transition-state theory on r²SCAN+rVV10 gives the etch step (*O)3Si(OCH3) + HF(g) → (*O)2SiF(OCH3) + *OH (HF breaking the Si-O back bond) on α-cristobalite SiO2(101) with 4.9 OCH3 per nm² (1.63 nm² cell) (remark: this method missed its lab check on barriers) a log₁₀ of the barrier-crossing rate (s⁻¹ per free site) from the gas phase at 25 °C and 1 Torr of -11.4, a log₁₀ of the barrier-crossing rate (s⁻¹ per free site) from the gas phase at 250 °C and 1 Torr of -5.5, a log₁₀ of the barrier-crossing rate (s⁻¹ per free site) from the gas phase at 600 °C and 1 Torr of -2.4, a log10(k/s⁻¹) for barrier crossing from the adsorbed state at 25 °C of -10.3, a log10(k/s⁻¹) for barrier crossing from the adsorbed state at 250 °C of -0.8 and a log10(k/s⁻¹) for barrier crossing from the adsorbed state at 600 °C of 4.3.